Calculated properties

At the rev-vdW-DF2 level, Mo substituting for V in Nb2V3Rh [P63/mmc] (5.56% Mo) shows a density of states within about 0.4 eV of the Fermi energy of 1.113 states/eV per atom.